Simulation summary

Calculations on Al-site As in AlN (charge -1, spin 1/2, about Cs symmetry, nucleus: N with 4 Al at 1.88 to 1.90 Å, 3.33 Å from the atom with the most spin, mean of 2 alike) with hybrid DFT (HSE06) (remark: this charge is never the stable one) yield a principal ¹⁴N hyperfine value (smallest in size) of 4.56 MHz, a principal ¹⁴N hyperfine value (middle in size) of 4.58 MHz, a principal ¹⁴N hyperfine value (largest in size) of 7.11 MHz and a core-polarization part of the isotropic ¹⁴N hyperfine coupling of -0.63 MHz.
With PBE0-D3(BJ)//ωB97X-D3(BJ), we obtain for the gas-phase dissociative ionization e⁻ + AlMe2(OtBu) → AlMe2 + OtBu⁺ (rearranged) + 2 e⁻ (remark: not checked against measurements) a thermochemical threshold energy at 0 K of 10.71 eV.
Calculations on CH3CH2CH2C adsorbed on the (111) facet of CoSi2 with Si as the terminating layer with r²SCAN+rVV10//rev-vdW-DF2 (remark: the same calculation in rev-vdW-DF2 missed its lab check) yield a formation energy (against CH4(g) and H2(g)) of 3.79 eV.
Calculations on a Zn atom (bonded to 4 O; 2.78 Å from the defect) at an O vacancy holding two H (charge 0; as two H on metals; the missing O was bonded to 2 Ga and 1 Zn; nearest metals Zn at 1.8 Å, Ga at 2.0 Å, Ga at 2.2 Å, In at 3.6 Å and Zn at 3.7 Å) in a-InGaZnO4 (cooling rate 270 K/ps) with DFT (r2SCAN) (remark: such values missed their lab check; a learned potential made the glass; includes a lasting rearrangement of the glass) yield a quadrupole coupling C_Q of ⁶⁷Zn of -24.2 MHz and a field-gradient asymmetry η of 0.84.
Calculations on the gas-phase reaction Ga(OMe)3 + NH3 → Ga(NH2)(OMe)2 + MeOH with r²SCAN-D4//PBE0-D3(BJ) (remark: not checked against measurements; the saddle lies below the separated products; the reactants first form a complex; the barrier from the reactants' complex may be much higher) yield an activation enthalpy at 298 K (one step, from separated reactants) of -36.1 kJ/mol.
With rev-vdW-DF2, we obtain for the reaction SiHF3* → SiHF2* + F* on Rh(111) (remark: this method missed its lab check; it probably has a faster way to split; DFT didn't follow the whole path) an activation barrier from the adsorbed reactant of 0.86 eV and an energy of the transition state relative to the gas-phase reactant of 0.65 eV.
Calculations on an O vacancy near the interface of SiO2 on the polar faces of 4H-SiC (3.8 Å into the amorphous SiO2 from interface 2, the C face, (000-1), of 4H-SiC against SiO2, at a site bonded to 2 Si) with hybrid DFT (HSE06) (remark: one site in one model) yield a net spin moment (charge state +2) of 0.00 μB and a shortest distance across the vacancy, Si-Si (charge state +2) of 5.78 Å.
Calculations on a two-atom system of uncharged Cl and Au in free space (lowest-energy state found, with respect to the isolated atoms) with scalar-relativistic PBE0 (remark: not checked against measurements) yield an interaction energy (1.3 Å apart) of 33.81 eV, an interaction energy (1.4 Å apart) of 20.36 eV, an interaction energy (1.5 Å apart) of 11.52 eV, an interaction energy (1.6 Å apart) of 5.753 eV, an interaction energy (1.8 Å apart) of -0.267 eV and an interaction energy (2 Å apart) of -2.431 eV.
With HSE06 on r²SCAN geometries, we obtain for a Ga atom (bonded to 4 O; 3.58 Å from the defect) at an O vacancy holding one H (charge +1; as H on metal; the missing O was bonded to 1 In, 1 Ga and 2 Zn; nearest metals Ga at 1.7 Å, Zn at 2.1 Å, Zn at 2.3 Å, In at 2.8 Å and Ga at 3.5 Å) in amorphous phase of In-Ga-Zn-O with 1:3:2 cation stoichiometry (remark: such values missed their lab check; a learned potential made the glass) a quadrupole coupling C_Q of ⁷¹Ga of 8.6 MHz.
With HSE06 ΔSCF, we obtain for an O atom (bonded to 2 Si at 1.61 to 1.71 Å with an angle of 130°; 2.7 Å from the defect's centre; 1.4 Å into the amorphous SiO2 from the interface) at interstitial H (charge -1; at the interface) in a stack of SiO2 on (110)-oriented Si0.75Ge0.25 strained to match the silicon lattice (remark: atoms' shifts narrowly missed their lab check; one small model of the interface) a core-level O 1s binding-energy shift (relative to the same atom without the defect) of -0.79 eV.
Calculations on an isolated slab with 5 metal-atom layers built from bulk ferroelectric Pca21 HfO2 in the (111) orientation (polar axis ∥ c, biaxial strain ε = -3%, 1 × (OH⁻ on the +P face, H⁺ on the −P face) added per 42 Å² surface cell) with PBEsol on r²SCAN+rVV10 geometries (remark: not checked against measurements; sensitive to the arrangement of H) yield a vacuum level at the polarization's positive face minus that at its negative face of 0.05 eV.
With transition-state theory on ωB97M-V//r²SCAN+rVV10 with a CCSD(T) cluster correction, we obtain for the reaction O-SiH2(NEt2)* → O-SiH2(NHEt)* + CH2=CH2 (alkene elimination; following O-H* + SiH2(NEt2)2 → O-SiH2(NEt2)* + HNEt2; the grafted Si is bonded to one O of the surface) on OH-terminated α-cristobalite SiO2(101), 4.9 single SiOH/nm² (periodic surface cell, 1.63 nm²) (remark: not checked against measurements) a log10 of the rate constant of crossing the barrier in s⁻¹ (100 °C) of -17.1, a log10 of the rate constant of crossing the barrier in s⁻¹ (200 °C) of -10.8, a log10 of the rate constant of crossing the barrier in s⁻¹ (300 °C) of -6.6 and a log10 of the rate constant of crossing the barrier in s⁻¹ (400 °C) of -3.7.
Calculations on the gas-phase abstraction Ru(PhEt)(chd) + CH3 → Ru(cyclo[C(CHCH3)CHCHCHCHCH])(chd) + CH4 (PhEt: ethylbenzene, chd: 1,3-cyclohexadiene) with ωB97M-V//ωB97X-D3(BJ) (remark: this method missed its lab check on activation energies) yield an activation enthalpy at 298 K (from separated reactants, doublet path) of 39.8 kJ/mol.
Calculations on a F–vacancy defect pair (F_N–V_Ga) in GaN (defect charge of -1) with DFT (r2SCAN) (remark: such values missed their lab check) yield an initial-state N 1s binding-energy shift from the perfect crystal (mean over 3 atoms 2.7 Å from the defect's centre) of -1.88 eV, an initial-state N 1s binding-energy shift from the perfect crystal (mean over 2 atoms 3.7 Å from the defect's centre) of 0.04 eV and an initial-state N 1s binding-energy shift from the perfect crystal (mean over 2 atoms 3.9 Å from the defect's centre) of 0.03 eV.
Calculations on the gas-phase dissociation Ag(PMe3)⁺ → Ag + PMe3⁺ with ωB97M-V//ωB97X-D3(BJ) (remark: not checked against measurements) yield a dissociation energy at 0 K of 3.26 eV.
Calculations on Hf-site La in HfZrO4 [Pc] (polar orthorhombic phase, Hf and Zr in alternate (001) planes, charge +2, spin 3/2, about C1 symmetry, nucleus: O with 2 Zr at 2.09 to 2.34 Å, 1 Hf at 2.20 Å and 1 O at 2.25 Å, 2.78 Å from the atom with the most spin) with hybrid DFT (HSE06) (remark: a lower, rearranged state exists; the defect's images may have set the spin's place) yield an isotropic ¹⁷O hyperfine coupling a of -18.1 MHz, an axial ¹⁷O hyperfine coupling b (A∥ = a + 2b) of -27.5 MHz, a quadrupole coupling eQVzz/h of ¹⁷O of -8.60 MHz, a field-gradient asymmetry η of 0.24, a net spin on the atom (in its Voronoi cell) of 0.518 electrons and a net s spin on the atom (in its PAW sphere) of 0.010 electrons.
Calculations on the gas-phase reaction GeF4(AsH3) → GeF4 + AsH3 with ωB97M(2)//PBE0-D3(BJ) (remark: not checked against measurements; a ligand is only loosely held) yield a bond dissociation enthalpy at 298 K of 5.5 kJ/mol.
Calculations on subsurface interstitial F under the Si-terminated tetragonal WSi2(112) surface (1.2 F atoms/nm², most stable site 2.15 to 4.3 Å deep) with BEEF-vdW on rescaled rev-vdW-DF2 geometries (remark: the same calculation in rev-vdW-DF2 missed its lab check on pure metals; metastable, as a structure with a displaced host atom lies lower) yield an absorption energy (F taken from gaseous HF minus ½ H2, negative if exothermic) of 4.71 eV and an energy relative to F on the surface of 6.53 eV.
Calculations on a C atom (bonded to 3 F and C) of intact adsorbed CF3COOH on bare Ru(0001) (coverage 0.99 per nm²) with RPBE ΔSCF on r²SCAN+rVV10 geometries (remark: not checked against measurements) yield a core-level C 1s binding-energy shift (relative to C bonded to 3 F and C in gaseous CF3COOH, after adding the adsorbate-free surface's work function) of -3.00 eV.
Calculations on the gas-phase dissociative ionization e⁻ + SiCl3(NHtBu) → SiCl2(NHtBu) + Cl⁺ + 2 e⁻ with PBE0-D3(BJ)//ωB97X-D3(BJ) (remark: not checked against measurements) yield a thermochemical threshold energy at 0 K of 17.61 eV.
Calculations on an interstitial Al in organosilicate glass (SiCOH) with CH2 making up a quarter of the inter-silicon bridges (charge state +2, ground-state site in each structural model, averaged over models) with DFT (r2SCAN) (remark: this method missed its lab check; the glass is a bond-switching model) yield a distance from Al to its nearest atom of 1.89 Å.
Calculations on an O atom (bonded to 4 Zn; 2.74 Å from the defect) at interstitial H (charge +1; as a hydroxyl; nearest metals Zn at 2.4 Å, Zn at 2.4 Å, Zn at 2.6 Å, Zn at 2.8 Å and Zn at 2.8 Å) in non-crystalline Ga-Zn oxide of metal composition Ga:Zn = 1:5 with DFT (r2SCAN) (remark: not checked against measurements; a learned potential made the glass; includes a lasting rearrangement of the glass; without the cell's charged background, about 0.2 eV higher per unit of positive charge; with the core hole its sign may differ) yield an initial-state O 1s binding-energy shift (relative to its element's mean in the defect-free film) of 0.03 eV and an initial-state O 1s binding-energy shift (relative to the same atom without the defect) of -0.03 eV.
With scalar-relativistic r²SCAN, we obtain for a two-atom system of uncharged Br and Hg in free space (lowest-energy state found, separate α and β spatial orbitals) an expectation value of S² (0.35 Å apart) of 0.75, an expectation value of S² (0.4 Å apart) of 3.77, an expectation value of S² (0.45 Å apart) of 0.76, an expectation value of S² (0.5 Å apart) of 0.78, an expectation value of S² (0.6 Å apart) of 0.76 and an expectation value of S² (0.7 Å apart) of 0.76.
With r²SCAN + Boltzmann transport, we obtain for hcp Pb [P63/mmc] (remark: the phonons aren't converged; the lattice has imaginary phonons at 295 K in one or more functionals; the mean free path is too short for Boltzmann transport to be reliable) a phonon-limited resistivity at 295 K (along a) of 27.6 μΩ cm, a phonon-limited resistivity at 295 K (along c) of 24.9 μΩ cm and a phonon-limited resistivity at 295 K (averaged over directions) of 26.6 μΩ cm.